Simulation summary

crystal & symmetry & functional & result \\
\hline
BaCF & C2/m & r²SCAN shifted to the HSE06 gap & RI (long-wavelength limit) 1.70; high-frequency dielectric constant ε_∞ 2.87; 589 nm refractive index 1.72; zero-frequency electronic birefringence Δn(0) 0.134; birefringence value (Δn) at λ = 589 nm 0.150; reciprocal dispersive power 37 \\
ordered Rb1.5K0.5OsO4 & P-3m1 & DFT (r2SCAN) & magnitude of the spin contribution to the osmium magnetic moment in the presence of SOC 0.65 μB; magnitude of the spin contribution to the oxygen magnetic moment in the presence of SOC 0.17 μB \\